Calculated properties

PaEuBa2O6 (space group P21/c, no. 14) by r²SCAN -> mean Bader charge on barium atoms 1.57 e, mean Bader charge on europium atoms 2.06 e, mean Bader charge on protactinium atoms 2.88 e, mean Bader charge on oxygen atoms -1.35 e
Al2PbS4 (space group Cccm, no. 66) by r²SCAN -> mean Bader charge on lead atoms 1.22 e, mean Bader charge on aluminum atoms 2.35 e, mean Bader charge on sulfur atoms -1.48 e
Hg3PCl3 (space group P-3m1, no. 164) by r2SCAN+rVV10 -> mean Bader charge on mercury atoms 0.59 e, mean Bader charge on phosphorus atoms -0.08 e, mean Bader charge on chlorine atoms -0.57 e
BiSc2Y2P (space group I4mm, no. 107) by r²SCAN -> mean Bader charge on yttrium atoms 1.25 e, mean Bader charge on scandium atoms 1.00 e, mean Bader charge on bismuth atoms -2.19 e, mean Bader charge on phosphorus atoms -2.31 e
PdIr2CoLa6 (space group R3, no. 146) by r²SCAN -> mean Bader charge on lanthanum atoms 1.14 e, mean Bader charge on cobalt atoms -1.48 e, mean Bader charge on iridium atoms -1.96 e, mean Bader charge on palladium atoms -1.45 e
RuMgLa2O6 (space group R-3, no. 148) by r²SCAN -> mean Bader charge on lanthanum atoms 2.14 e, mean Bader charge on magnesium atoms 1.76 e, mean Bader charge on ruthenium atoms 1.82 e, mean Bader charge on oxygen atoms -1.31 e
Y6CP2 (space group P21/c, no. 14) by r²SCAN -> mean Bader charge on yttrium atoms 1.14 e, mean Bader charge on carbon atoms -2.39 e, mean Bader charge on phosphorus atoms -2.22 e
CoFe6Si (space group P4/mmm, no. 123) by r²SCAN -> mean Bader charge on iron atoms 0.08 e, mean Bader charge on cobalt atoms -0.19 e, mean Bader charge on silicon atoms -0.30 e
NiLa6Ge2S14 (space group P3, no. 143) by r²SCAN -> mean Bader charge on lanthanum atoms 1.95 e, mean Bader charge on nickel atoms 0.84 e, mean Bader charge on germanium atoms 1.44 e, mean Bader charge on sulfur atoms -1.10 e
Zn2Ni2Y (space group I4/mmm, no. 139) by r²SCAN -> mean Bader charge on yttrium atoms 1.75 e, mean Bader charge on nickel atoms -0.64 e, mean Bader charge on zinc atoms -0.23 e
SrCrTi(PO4)3 (space group R3c) by r2SCAN+U -> mean Bader charge on strontium atoms 1.73 e, mean Bader charge on chromium atoms 2.03 e, mean Bader charge on titanium atoms 2.51 e, mean Bader charge on phosphorus atoms 3.90 e, mean Bader charge on oxygen atoms -1.50 e
Zn4Cu3MgLa2 (space group P-4m2, no. 115) by r²SCAN -> mean Bader charge on lanthanum atoms 1.46 e, mean Bader charge on magnesium atoms 1.44 e, mean Bader charge on copper atoms -0.70 e, mean Bader charge on zinc atoms -0.56 e
AuZr3N (space group Cmcm, no. 63) by r²SCAN -> mean Bader charge on zirconium atoms 1.41 e, mean Bader charge on gold atoms -2.23 e, mean Bader charge on nitrogen atoms -2.00 e
SnCu2Te2 (space group C2/c, no. 15) by r2SCAN+rVV10 -> mean Bader charge on copper atoms 0.15 e, mean Bader charge on tin atoms 0.64 e, mean Bader charge on tellurium atoms -0.47 e
InTl2LiF6 (space group Fm-3m, no. 225) by r²SCAN -> mean Bader charge on lithium atoms 0.93 e, mean Bader charge on thallium atoms 0.88 e, mean Bader charge on indium atoms 2.16 e, mean Bader charge on fluorine atoms -0.81 e
Al3Au4MgCa2 (space group P-4m2, no. 115) by r²SCAN -> mean Bader charge on calcium atoms 1.45 e, mean Bader charge on magnesium atoms 1.53 e, mean Bader charge on gold atoms -2.27 e, mean Bader charge on aluminum atoms 1.55 e
Ni3CoTi4 (space group Pmma, no. 51) by r²SCAN -> mean Bader charge on titanium atoms 1.30 e, mean Bader charge on cobalt atoms -1.26 e, mean Bader charge on nickel atoms -1.32 e
Al3Au4Y2 (space group Cmce, no. 64) by r²SCAN -> mean Bader charge on yttrium atoms 1.76 e, mean Bader charge on gold atoms -2.07 e, mean Bader charge on aluminum atoms 1.59 e
Cu3PtU2Si4 (space group P-4m2, no. 115) by r²SCAN -> mean Bader charge on uranium atoms 1.54 e, mean Bader charge on platinum atoms -1.57 e, mean Bader charge on copper atoms -0.19 e, mean Bader charge on silicon atoms -0.23 e
CsSrAsCl6 (space group P312) by r2SCAN+rVV10 -> mean Bader charge on cesium atoms 0.90 e, mean Bader charge on strontium atoms 1.63 e, mean Bader charge on arsenic atoms 1.38 e, mean Bader charge on chlorine atoms -0.65 e
Y2TiRuSi2 (space group P-4m2) by r²SCAN -> mean Bader charge on yttrium atoms 1.48 e, mean Bader charge on titanium atoms 1.34 e, mean Bader charge on ruthenium atoms -1.12 e, mean Bader charge on silicon atoms -1.59 e
AlZrFe2 (space group Pmma, no. 51) by r²SCAN -> mean Bader charge on iron atoms -0.77 e, mean Bader charge on zirconium atoms 1.31 e, mean Bader charge on aluminum atoms 0.22 e
NiLuB4 (space group Pbam, no. 55) by r²SCAN -> mean Bader charge on lutetium atoms 1.76 e, mean Bader charge on nickel atoms 0.23 e, mean Bader charge on boron atoms -0.50 e
RuMg3O6 (space group R-3, no. 148) by r²SCAN -> mean Bader charge on magnesium atoms 1.76 e, mean Bader charge on ruthenium atoms 2.29 e, mean Bader charge on oxygen atoms -1.26 e
AlGa3Zn4Ca2 (space group P-4m2, no. 115) by r²SCAN -> mean Bader charge on calcium atoms 1.39 e, mean Bader charge on zinc atoms -0.51 e, mean Bader charge on gallium atoms -0.53 e, mean Bader charge on aluminum atoms 0.84 e
SnHfTe3 (space group Pnma, no. 62) by r2SCAN+rVV10 -> mean Bader charge on hafnium atoms 1.84 e, mean Bader charge on tin atoms 0.68 e, mean Bader charge on tellurium atoms -0.84 e
K2Rb3IO6 (space group C2/m, no. 12) by r²SCAN -> mean Bader charge on rubidium atoms 0.84 e, mean Bader charge on potassium atoms 0.83 e, mean Bader charge on iodine atoms 3.52 e, mean Bader charge on oxygen atoms -1.28 e
GaCo2Nb2 (space group P4/mbm, no. 127) by r²SCAN -> mean Bader charge on niobium atoms 1.08 e, mean Bader charge on cobalt atoms -0.94 e, mean Bader charge on gallium atoms -0.28 e
Ca3Au3Ga (space group C2/m) by r²SCAN -> mean Bader charge on calcium atoms 1.41 e, mean Bader charge on gold atoms -1.42 e, mean Bader charge on gallium atoms 0.03 e
C3H3MnNaO6 (space group P213) by r2SCAN+U+rVV10 -> mean Bader charge on sodium atoms 0.89 e, mean Bader charge on manganese atoms 1.61 e, mean Bader charge on hydrogen atoms 0.05 e, mean Bader charge on carbon atoms 1.73 e, mean Bader charge on oxygen atoms -1.31 e
MgLaCa (space group I4mm, no. 107) by r²SCAN -> mean Bader charge on calcium atoms 1.08 e, mean Bader charge on lanthanum atoms 0.03 e, mean Bader charge on magnesium atoms -1.11 e
CuAg5F8 (space group I-4, no. 82) by r2SCAN+U -> mean Bader charge on silver atoms 0.87 e, mean Bader charge on copper atoms 1.40 e, mean Bader charge on fluorine atoms -0.72 e